Simulation summary

Calculations on Y2Be2FeSi2O10 (space group P21/c) (at 600 K) with r2SCAN+U yield a frequency at which the normalised accumulated lattice thermal conductivity for 100 nm crystallites reaches 50% of 92 cm-1 and a frequency at which the normalised accumulated lattice thermal conductivity for 100 nm crystallites reaches 90% of 458 cm-1.
Calculations on hexagonal Al1 Sn3 Zr5 (space group P63/mcm, no. 193) with PBEsol+SOC yield a superconducting gap Δ of 0.065 meV, a London magnetic penetration depth of 87 nm, a coherence length ξ of 660 nm, a γ (with electron-phonon mass enhancement) of 21 mJ/(K² mol of formula units), a N_↑(EF) + N_↓(EF) of 0.68 per eV per atom and a ħω_p of 2.7 eV.
Calculations on orthorhombic Ni1 P1 (space group Cmc21, no. 36) with r²SCAN yield a bulk resistivity at room temperature of 48 uOhm cm.
With r²SCAN, we obtain for K2SnO3 (space group Pnma) (at 300 K) a third-order force as a percentage of the second-order force for classical thermal displacements of 18, a percent 4-phonon contribution to τ⁻¹ of heat-carrying phonons of 19 and a tunnelling contribution as a percentage of thermal conductivity of 27.
Calculations on kappa-Ga2O3 with r²SCAN yield a maximum thickness-shear electromechanical coupling coefficient k² of 7.2 %, a maximum effective transverse piezoelectric coefficient e31,f of 0.85 C m⁻² and an energy-harvesting figure of merit FOM_max of 4.5 GPa.
With r²SCAN, we obtain for sulvanite-type Cu3VSe4 a ν of the strongest IR band of 350 cm-1, an intensity of the strongest IR band of 168 km/mol, a total infrared intensity of 228 km/mol and a maximum polar-mode LO frequency ωLO of 353 cm-1.
With HSE06+SOC, we obtain for rhombohedral As2 Se3 (space group R-3m, no. 166) a Seebeck coefficient at zero doping and T = 600 K of -186 μV/K and a Seebeck coefficient at zero doping and T = 900 K of -130 μV/K.
Calculations on cubic As3 Bi1 Ga4 (space group P-43m, no. 215) with r2SCAN+rVV10 yield an αV/3 at room temperature of 6.9 ppm/°C, a mean coefficient of linear thermal expansion from 300 to 1000 K of 7.3 ppm/°C, a full-QHA average linear expansion coefficient α at room temperature of 7.1 ppm/°C, a mode-averaged Grüneisen parameter ⟨γ⟩ at room temperature of 0.83, a thermal pressure coefficient at room temperature of 1.3 MPa/K and a zero-point volume expansion of 0.36 % of volume.